Calculated properties

1. hydroxylated α-Al₂O₃(0001) surface with 15.3 bridging OH groups per nm², C atom (bonded to 3 H and Al; one of 2 alike) of intact adsorbed AlHMe2, coverage 0.73 × 10¹⁴ cm⁻²: r2SCAN ΔSCF on r2SCAN+rVV10 geometries (remark: not checked against measurements) core-level C 1s binding-energy shift (relative to C bonded to 3 H and Al in gaseous AlHMe2) -2.04 eV, initial-state part of the C 1s shift (relative to C bonded to 3 H and Al in gaseous AlHMe2) -1.09 eV, final-state (screening) part of the C 1s shift (relative to C bonded to 3 H and Al in gaseous AlHMe2) -0.95 eV